compound	space group	system	functional	reaction energy for hydrolysis to PH3 [eV per H₂O]
SiP	No. 12	anion: P	DFT-HSE06	-1.47